Computed values

Q: What does r2SCAN give for Al on the W site at the coincidence interface between tetragonal WSi$_2$(110) and N-terminated TiN(111) (solute at the most open of the W sites, 0.71 nm² of interface per solute, matching 4:9 surface unit cells, rotated 0.2°, TiN at 1.2% and 0.4% strain) (remark: not checked against measurements; an idealized interface, with no sites tried inside the TiN)?
A: The solute binding energy relative to a substitutional site in bulk WSi$_2$, negative if bound is -0.19 eV.

Task: estimate the RPBE result for W-site Ru at the symmetric tilt grain boundary with (112) boundary plane and [1-10] tilt axis in C11b WSi$_2$ (solute coverage of one atom per 0.82 nm²) (remark: not checked against measurements).
Answer: minimum segregation energy over all sites, relative to a substitutional site in bulk WSi$_2$ (negative if bound) -0.36 eV

Task: estimate the RPBE result for Ti_Si substitutional defect at the coincidence-site interface of tetragonal-phase WSi$_2$(110) and Ta-terminated WC-structured TaN(0001) (solute coverage 1 atom per 0.71 nm², 4:9 coincidence cell, 0.2° rotation, TaN strained 3.1% and 2.3%) (remark: not checked against measurements; an idealized interface, with no sites tried inside the TaN).
Answer: minimum segregation energy over all sites, relative to a substitutional site in bulk WSi$_2$ (negative if bound) -1.16 eV